Calculated properties

HSE06 run on F5GaNa2 (P4/mmm, No. 123) finished: volume = 14.8 Å³/atom
MACE-MPA-0 (machine-learned potential) run on Ba2GeO6Zr (P4/mmm, No. 123) finished: softest optical mode frequency at q = 0 (negative if unstable) = -218.1 1/cm